DFT results

Task: estimate the r²SCAN+rVV10 result for Si-Al-Ba-O-N glass (cation ratio Si:Al:Ba = 83:10:7, N/(N+O) = 0.65) (remark: a learned potential made the glass).
Answer: density (d) 3.169 g/cc, modulus of elasticity 170 GPa, average cation CN 4.28, avg. bond length 1.886 Å and formation energy per atom (E_form) -1.73 eV atom⁻¹

Task: estimate the r²SCAN with HSE06's shift result for amorphous Nb80La20 oxide (remark: a learned potential made the glass).
Answer: calculated optical band gap Eg from the Tauc plot 4.29 eV

Q: What does r²SCAN give for TiZnNbOx glass (Ti:Zn:Nb = 58:31:11) (remark: a learned potential made the glass)?
A: The static relative permittivity εr is 31.5.

Task: estimate the r²SCAN+rVV10 result for Si0.771C0.229:H glass (30 at.% H, 2.259 g/cc) (remark: a learned potential made the glass).
Answer: modulus of elasticity 103 GPa, average coordination number Z 4.01, avg. bond length 2.199 Å, formation energy per atom (E_form) 0.166 eV atom⁻¹ and p 4.2 GPa

Q: What does r²SCAN with HSE06's shift give for Ge–Se–S glass (48 at.% Ge, 32 at.% Se and 20 at.% S) (remark: a learned potential made the glass; this method failed a lab check: Tauc gap, between like materials)?
A: The calculated optical band gap Eg from the Tauc plot is 0.985 eV.

Task: estimate the HSE result for Ge–Si–As–Te–Se glass (5 at.% Ge, 11 at.% Si, 27 at.% As, 46.7 at.% Te and 10.3 at.% Se) (remark: a learned potential made the glass).
Answer: calculated energy gap excluding band tails 1.61 eV

Q: What does r²SCAN with HSE06's shift give for SiN glass (atomic ratio Si:N = 83:17, 2.321 g/cc) (remark: a learned potential made the glass; this method failed a lab check: refractive index)?
A: The index of refraction at 633 nm is 3.884.

Task: estimate the r²SCAN result for glassy Co–Ni–B (44 at.% Co, 33 at.% Ni and 23 at.% B) (remark: a learned potential made the glass).
Answer: density (d) 8.253 g/cc, average coordination number Z 11.8, avg. bond length 2.376 Å and formation energy per atom (E_form) 0.000749 eV atom⁻¹

Task: estimate the r²SCAN result for Ge–As–Se glass (40 at.% Ge, 17 at.% As and 43 at.% Se) (remark: a learned potential made the glass).
Answer: static relative permittivity εr 17.4

Task: estimate the r²SCAN+rVV10 result for Ge–As–Se glass (39 at.% Ge, 23 at.% As and 38 at.% Se) (remark: a learned potential made the glass).
Answer: density (d) 4.708 g/cc, modulus of elasticity 29.8 GPa, average coordination number Z 3.02, avg. bond length 2.460 Å and formation energy per atom (E_form) -0.0630 eV atom⁻¹

Q: What does r²SCAN+D3 give for As–Te–Se glass (15 at.% As, 18.7 at.% Te and 66.3 at.% Se) (remark: a learned potential made the glass)?
A: The formation energy per atom (ΔEf) is 0.0513 eV atom⁻¹.

Q: What does r²SCAN give for Ge–Sb–Se glass (7 at.% Ge, 22 at.% Sb and 71 at.% Se) (remark: a learned potential made the glass)?
A: The static relative permittivity εr is 16.9.